r2SCAN with spin–orbit coupling gives holes in MoBa3O6 (P21/c) (remark: The holes are so heavy that they may hop rather than move in bands, which the calculation assumes) a S (300 K, doping 1e+18 cm⁻³) of 754 μV K⁻¹, a S (300 K, doping 1e+19 cm⁻³) of 556 μV K⁻¹, a S (300 K, doping 1e+20 cm⁻³) of 358 μV K⁻¹ and a S (300 K, doping 1e+21 cm⁻³) of 164 μV K⁻¹.
r2SCAN+U gives CrGaZnO4 (Imma) a maximum phonon wavenumber of 702 cm^-1, an average phonon frequency of 387 cm^-1, a Debye temperature Θ_D based on the mean phonon frequency ⟨ω⟩ of 743 K, a largest gap in the vibrational density of states (VDOS) of 0 cm^-1, a zero-point energy (ZPE) of 72.0 meV atom⁻¹ and a specific heat c_v at 298 K of 0.513 J g⁻¹ K⁻¹.
r2SCAN+rVV10 gives AuLa3GeSe7 (P63) (remark: without LO-TO splitting) an ω_max(Γ) of 298 cm^-1.
r²SCAN predicts that TiHfO4 (P1) (temp. 600 K) has a phonon frequency below which 50% of the heat is carried for a grain size of 100 nm of 59 cm^-1 and a phonon frequency below which 90% of the heat is carried for a grain size of 100 nm of 315 cm^-1.
r²SCAN gives monoclinic MoSm2O6 (temp. 600 K) a lattice thermal conductivity of 1.7 W/m-K, a κ_L (isotopically pure) of 1.8 W/m-K, a phonon thermal conductivity for a grain size of 100 nm of 1.6 W/m-K, a phononic thermal diffusivity of 0.62 mm²/s, an isochoric heat capacity Cv of 2.84 MJ/(m³ K) and a heat-capacity-weighted anharmonic phonon linewidth as a percentage of frequency of 5.0.
r²SCAN predicts that AgCa4O5 (I4/m) (remark: has imaginary modes; without LO-TO splitting) has an ω_max(Γ) of 402 cm^-1.
r2SCAN+rVV10 predicts that Sc3AsTe3 (P21/m) has a formation energy from the elements of -1.44 eV per atom.
HSE06 with spin–orbit coupling gives mobile electrons in AlAgBaF6 (P312) a S (600 K, doping 1e+18 cm⁻³) of -520 μV K⁻¹, a S (600 K, doping 1e+19 cm⁻³) of -324 μV K⁻¹ and a S (600 K, doping 1e+20 cm⁻³) of -144 μV K⁻¹.
r²SCAN predicts that C5H8LiNO4 (P1) (remark: signs depend on the cell's orientation) has a d11 coefficient for second-harmonic generation of -0.13 pm/V, a d32 coefficient for second-harmonic generation of -0.12 pm/V, a d13 coefficient for second-harmonic generation of 0.08 pm/V and a d23 coefficient for second-harmonic generation of 0.00 pm/V.
r²SCAN gives Y8C3NS4 (R-3m) a Drude plasma energy of 3.1 eV, a root-mean-square Fermi velocity of 0.71 ×10⁶ m/s, a logarithmic average phonon frequency ω_log of 30 meV, an α²F(ω)/ω-weighted RMS phonon energy of 37 meV, a product λ⟨ω²⟩ of electron-phonon coupling strength and mean-square phonon energy of 270 meV² and a phonon energy at which the cumulative electron-phonon coupling λ(ω) reaches half its total of 32 meV.
r2SCAN+U gives WMnSr2O6 (P21/c) a centroid of the Sr-projected phonon DOS of 129 cm^-1, a centroid of the Mn-projected phonon DOS of 199 cm^-1, a centroid of the W-projected phonon DOS of 192 cm^-1 and a centroid of the O-projected phonon DOS of 406 cm^-1.
r2SCAN+rVV10 predicts that LuTlTe2 (R-3m) has a maximum phonon wavenumber of 160 cm^-1, a highest zone-center longitudinal optical phonon frequency of 160 cm^-1, an average phonon frequency of 82 cm^-1, a Debye temperature Θ_D based on the mean phonon frequency ⟨ω⟩ of 158 K, a largest gap in the vibrational density of states (VDOS) of 0 cm^-1 and a zero-point energy (ZPE) of 15.3 meV atom⁻¹.